DFT results

We ran r2SCAN+rVV10 on (Al, Y)-codoped HfO2 in the antipolar Pbca structure (6.25% and 6.25% cation substitution, respectively, with compensating vacancies at 3.12% of O sites) (stress-free, Hf28Al2Y2O62 SQS supercell, one configuration) (remark: not checked against measurements; the polar phase is strongly distorted) and found that its E − E_Pca2_1 is -14.7 meV per formula unit.
When tetragonal (P42/nmc) Hf0.5Zr0.5O2 with La on 12.5% of the cation sites and Nb on 12.5% of the cation sites (stress-free, one quasi-random Hf12Zr12La4Nb4O64 cell) is calculated with HSE06 on r2SCAN+rVV10 geometries (remark: the same calculation in r2SCAN+rVV10 missed its lab check), the E − E_Pca2_1 is -41.8 meV per formula unit.
We ran r2SCAN+rVV10 on non-polar orthorhombic (Pbcn) HfO2 with W on 12.5% of the cation sites and compensating vacancies on 6.25% of the cation sites (stress-free, one quasi-random Hf26W4O64 cell) (remark: not checked against measurements) and found that its E − E_Pca2_1 is 4.5 meV per formula unit.
When (Gd, Sc)-codoped ZrO2 in the antipolar Pbca structure (3.12% and 3.12% cation substitution, respectively, with compensating vacancies at 1.56% of O sites) (stress-free, Zr30GdScO63 SQS supercell, one configuration) is calculated with r2SCAN+rVV10 (remark: not checked against measurements), the E − E_Pca2_1 is -10.3 meV per formula unit.
When Pb-doped, O-deficient tetragonal ZrO2 (P42/nmc) with Pb on 6.25% of cation sites and compensating vacancies on 3.12% of O sites (stress-free, Zr30Pb2O62 SQS supercell, one configuration) is calculated with DFT-LDA (remark: the same calculation in r2SCAN+rVV10 missed its lab check), the E − E_Pca2_1 is -4.3 meV per formula unit.
We ran HSE06 on r2SCAN+rVV10 geometries on lanthanum and scandium co-doped monoclinic HfO2 (P21/c) on 3.12% and 3.12% of cation sites respectively, with 1.56% of O sites vacant for charge compensation (stress-free, Hf30LaScO63 SQS supercell, one configuration) (remark: not checked against measurements) and found that its E − E_Pca2_1 is -55.1 meV per formula unit.
When Cd-doped, O-deficient tetragonal HfO2 (P42/nmc) with Cd on 9.38% of cation sites and compensating vacancies on 4.69% of O sites (stress-free, Hf29Cd3O61 SQS supercell, one configuration) is calculated with DFT-LDA (remark: the same calculation in r2SCAN+rVV10 missed its lab check; the tetragonal cell is distorted, and is tetragonal only on average), the E − E_Pca2_1 is -14.3 meV per formula unit.
When aluminum and tantalum co-doped Hf0.5Zr0.5O2, antipolar orthorhombic phase (Pbca), at 12.5% and 12.5% of cation sites, respectively (stress-free, Hf12Zr12Al4Ta4O64 SQS supercell, one configuration) is calculated with r²SCAN (remark: not checked against measurements), the E − E_Pca2_1 is 33.8 meV per formula unit.